When HfZrTiSe4S2 [Cm] is calculated with HSE06+D3(BJ), the formation energy is -1.5 eV per atom.
When Lu3S4 [C2/m] is calculated with HSE06 hybrid DFT, the formation energy is -2.2 eV per atom.
We ran DFT-LDA on IrLaSb [I4₁md, no. 109] (remark: doubtful: it includes the strain energy of another functional's geometry) and found that its formation energy is -0.8 eV per atom.
When platinum digermanide [Fm3̄m, no. 225] is calculated with BEEF-vdW, the formation energy is -0.2 eV per atom.
We ran DFT (PBEsol) on SnSb2O6 [C2/c] and found that its formation energy is -1.4 eV per atom.
We ran SOGGA11 on WMoNiAl [F-43m] and found that its formation energy is -0.1 eV per atom.
When HSSc [P6̄m2, no. 187] is calculated with MS2, the formation energy is -1.6 eV per atom.
We ran MACE-MPA-0 (machine-learned potential) on Au₄V [I4/mmm, no. 139] and found that its formation energy is 0.0 eV per atom.
When ordered TiSi₀.₅Ge₀.₅ [Cmmm, no. 65] is calculated with SevenNet-l3i5 (machine-learned potential) (remark: doubtful: it relaxed to a cell whose proportions differ from the given one's by over 8%), the formation energy is -0.5 eV per atom.
When NiAs-type AlAs [P63/mmc] is calculated with RPA@r2SCAN, the formation energy is -0.4 eV per atom. Measurements on AlAs (F-43m) find a formation enthalpy of -27.8 kcal/mol, or -0.603 eV/atom (298 K).
When GeMg₄S₂Se₃ [Cm, no. 8] is calculated with LAK (remark: doubtful: it includes the strain energy of another functional's geometry), the formation energy is -1.1 eV per atom.
When SrTeO4 [R-3m] is calculated with DFT (PBEsol), the formation energy is -1.6 eV per atom.
When BeS₃TeZn₃ [R3m, no. 160] is calculated with HSE06 hybrid DFT, the formation energy is -0.8 eV per atom.
We ran SevenNet-l3i5 (machine-learned potential) on K₂O₂Sr [P3̄m1, no. 164] (remark: doubtful: it relaxed to a cell whose proportions differ from the given one's by over 8%) and found that its formation energy is -1.7 eV per atom.
We ran r2SCAN meta-GGA on ordered Hg₀.₈Mg₀.₂S [R3m, no. 160] and found that its formation energy is -0.5 eV per atom.
When Ag₂Br₄CsLi [I222, no. 23] is calculated with PBEsol+SOC (remark: doubtful: it includes the strain energy of another functional's geometry), the formation energy is -1.1 eV per atom.
When magnesium germanium nitride [R3m, no. 160] is calculated with PET-OMat-S (machine-learned potential) (remark: doubtful: it includes the strain energy of another functional's geometry), the formation energy is -0.4 eV per atom.
We ran DFT (PBEsol) on Al₅GaP₅Sb [P3m1, no. 156] and found that its formation energy is -0.4 eV per atom.
When ScInAu2O6 [P2/m] is calculated with vdW-DF-C09 (remark: doubtful: it includes the strain energy of another functional's geometry), the formation energy is -1.4 eV per atom.
We ran mBEEF on pyrophanite (MnTiO3) [R-3] (remark: doubtful: it includes the strain energy of another functional's geometry) and found that its formation energy is -2.8 eV per atom. When it is measured, the formation enthalpy is -1355.6 kJ/mol, or -2.81 eV/atom (298 K).
When BCRb [P6₃/mmc, no. 194] is calculated with r2SCAN meta-GGA, the formation energy is 0.3 eV per atom.
We ran r2SCAN meta-GGA on AgAlO2 [I-42d] and found that its formation energy is -2.1 eV per atom.
We ran HSE06 hybrid DFT on Al₂Co₂Ge [P3̄m1, no. 164] and found that its formation energy is -0.2 eV per atom.
When Cs4BeSb2 [R-3m] is calculated with r2SCAN meta-GGA, the formation energy is -0.5 eV per atom.